Simulation summary

SnSi4C2Ge3 (space group Cm), neutral Ge-on-C antisite, 30-atom cell, from the pure elements
functional: DFT-LDA
remark: doubtful: it includes the strain energy of another functional's geometry
formation energy E_f: -1.15 eV

CsCl-type CoSc
functional: PBEsol+SOC
largest on-site spin moment: 0.187 Bohr magnetons
maximum absolute site-resolved orbital moment m_orb: 0.009 Bohr magnetons

Li-Hf-Pt-Al compound LiHfPtAl (space group F-43m), neutral platinum-site vacancy, supercell size: 32 atoms, reference: pure elements
functional: HSE06 hybrid DFT
remark: doubtful: it includes the strain energy of another functional's geometry
formation energy E_f: 5.91 eV

TlLa2NaSeS3 (space group Pm)
functional: PET-OMat-S (machine-learned potential)
bulk elastic modulus: 36 GPa